With r2SCAN + spin-orbit coupling, we obtain for hole carriers in CdAg₂GeS₄ [Pna2₁] (remark: The undoped crystal's own electrons and holes change the coefficient by 10 μV/K or more up to 10¹⁸ per cm³ at 900 K, and the second set's often at heavier doping and lower temperature too. Those values hang on the gap, and on giving electrons and holes the same relaxation time. r2SCAN usually makes a gap too narrow. HSE06 gives these bands a gap of 2.00 eV) a Seebeck coefficient at 900 K (doping 1e+18 per cm³) of 751 μV/K, a Seebeck coefficient at 900 K (doping 1e+19 per cm³) of 563 μV/K, a Seebeck coefficient at 900 K (doping 1e+20 per cm³) of 366 μV/K and a Seebeck coefficient at 900 K (doping 1e+21 per cm³) of 177 μV/K.